DFT (LDA) run on dimanganese phosphide (Mn2P) [P-62m], substitutional B impurity at the P site (site 1 of 2), with 16.7% boron finished: DOS near EF (about ±0.4 eV) = 1.015 states/eV per atom, spin polarisation in the vicinity of the Fermi level = 15.73 %, net spin magnetization integrated over the cell = 17.68 μ_B, maximum spin magnetic moment on a single atom = 2.252 μ_B
DFT-PBE run on NaTiAsCl [R3m], (11-20) surface, 7.0 Å film finished: IP = 3.17 eV
DFT (LDA) run on CuIn2 [C2/m], (010)-oriented surface, film thickness 7.1 Å finished: calculated E_gap = 0.00 eV
rev-vdW-DF2 run on HfTiS2Se2 [Pm] (remark: doubtful: it includes the strain energy of another functional's geometry) finished: formation energy per atom = -1.41 eV per atom
WC run on Mg3Sc [Pm-3m], (111)-oriented surface, film thickness 5.2 Å finished: DOS near EF (about ±0.2 eV) = 1.332 states/eV per atom
DFT-PBE run on lithium chromium oxide (LiCrO2) [C2/m], substitutional F impurity at the O site, 1 of 16 replaced finished: net spin magnetization integrated over the cell = 1 μ_B, maximum spin magnetic moment on a single atom = 2.509 μ_B
DFT-PBE run on LiB4Ge [Pmmm] finished: a = 3.053 Å, unit cell dimension b = 3.627 Å, c lattice constant = 5.167 Å
PET-MAD-S 1.6 (machine-learned potential) run on NaTl-type LiCd [Fd-3m], (111)-oriented surface, film thickness 7.8 Å finished: γ_surf = 0.70 J m⁻²
DFT-PBE run on milotaite (PdSbSe), (001)-oriented surface, film thickness 9.5 Å finished: DOS near EF (about ±0.2 eV) = 0.417 states/eV per atom
DFT-PBEsol run on Ni2MnSi [Fm-3m], neutral Si vacancy, supercell size: 32 atoms finished: avg. 1NN radial relaxation around the defect (+ outward, − inward) = 0.002 Å, displacement d_max of the most displaced host atom = 0.031 Å
DFT-PBEsol run on Co3Si2 [P-6m2], (11-20)-oriented surface, film thickness 7.5 Å finished: work function φ = 5.04 eV
DFT (r2SCAN) run on CaBaHfZrO6 [Pm] finished: mass density = 6.396 g/cc, mean NN distance = 2.151 Å, a = 5.844 Å, unit cell dimension b = 4.126 Å, c lattice constant = 5.850 Å, interaxial angle β in the conventional cell = 91.44 deg
HSE06@PBE run on theta-alumina, (100)-oriented surface, film thickness 5.8 Å finished: calculated E_gap = 5.98 eV [experimental value: bulk Al2O3 (θ, C2/m): band gap 7.4 eV]
DFT-PBE run on Mg2MnB6 [C2/m], (001) surface, 6.2 Å film (remark: doubtful: the result may have an error that comes from the set-up or the analysis) finished: maximum spin magnetic moment on a single atom = 2.478 μ_B
LAK run on HfTiC2 [R-3m], O substituting for C, 1 in 14 (remark: doubtful: it includes the strain energy of another functional's geometry) finished: substitution energy = -4.65 eV
DFT-PBEsol run on Al6Sb5As [Pm], neutral Sb vacancy (site 2 of 5), 24-atom cell, from the pure elements finished: defect formation energy = 3.32 eV
BKS (force field) run on alpha-cristobalite silica, (101)-oriented surface, film thickness 8.0 Å finished: γ_surf = 1.75 J m⁻² [experimental value: SiO2 (amorphous): mean surface energy 0.27 J/m² (surface enthalpy)]
DFT-PBE run on ordered MgS0.6Te0.4 [I-4m2], (100)-oriented surface, film thickness 4.3 Å finished: E_vac − E_CBM = 3.07 eV
AM05 run on TaWMo2Si8 [Pmmm] finished: DOS near EF (about ±0.4 eV) = 0.217 states/eV per atom
hybrid DFT (HSE06) run on MgCd2ZnSe4 [P1], substitutional Bi impurity at the Cd site (site 2 of 2), 1 of 8 replaced finished: calculated largest eigenvalue gap in the neighborhood of the Fermi level = 1.602 eV, calculated electronic gap between occupied and empty levels = 0.279 eV, maximum spin magnetic moment on a single atom = 0.445 μ_B
DFT (LDA) run on ordered Ga0.5Al0.5N [P3m1], substitutional Si impurity at the Ga site, 1 of 9 replaced finished: a = 3.124 Å, c lattice constant = 5.063 Å, average of the 4 shortest interatomic distances from the doping site = 1.769 Å, relative change in volume per atom = 0.072 %
DFT-PBEsol run on SnGeSi4 [Imm2], (010)-oriented surface, hydrogen-terminated film, 6.0 Å thick finished: E_vac − E_CBM = 3.55 eV
DFT (r2SCAN) run on CrF3 [R-3c] finished: maximum spin magnetic moment on a single atom = 2.863 μ_B [experimental value: ordered moment 3 μB (for Cr, 4.2 K)]
DFT-PBE run on MgGeN2 [R-3m], (10-10) surface, 4.3 Å film finished: work function φ = 4.76 eV